Within r2SCAN+rVV10, the band of the antisymmetric B-F stretch of F bonded to B (one mode per cell) at the reacting site before the step F* + BF2* → BF3 (earlier: BF3 dissociates at its bond to F) on clean Rh(111) (1.0 nm² surface cell) (remark: such values missed their lab check in r2SCAN+rVV10) is found to have a harm. freq. of 1183 1/cm.
Within rev-vdW-DF2, the elementary step CH₂CNCH* → CH₂CN* + CH* on CoSi₂(110) with mixed Co/Si termination (remark: this method missed its lab check) is found to have an Ea from the adsorbed reactant of 1.17 eV.
A selenium–gold defect pair (Se_Si–Au_Si) in diamond cubic Si (Fd3̄m) (charge 0, spin 1/2, about Cs symmetry, nucleus: Si with 4 Si at 2.36 to 2.37 Å, 3.79 Å from the atom with the most spin, mean of 2 alike) was studied in r2SCAN on HSE06 geometries (remark: sensitive to the k-mesh), where its ∫(ρ↑ − ρ↓) dV over the atom's Voronoi cell equals 0.041 electrons.
Se-doped 2H-MoS₂ (P63/mmc, 6.25% of S sites substituted, 2.3×10²¹ cm⁻³) (layered bulk, neutral dopants in a periodic supercell, undoped r2SCAN+rVV10 lattice parameters, without SOC) was studied in HSE06 on r2SCAN+rVV10 geometries (remark: not checked against measurements), where its scattering potential of the dopant for conduction electrons (product of cell volume and r.m.s. matrix element, wave vector change 1.14 Å⁻¹, 0.02 eV from the band edge) equals 6 eV Å³.